Computed values

DFT (r2SCAN) gives orthorhombic Cd2MgSSe2 [Cmc21, no. 36] an electronic permittivity by r2SCAN of 5.25.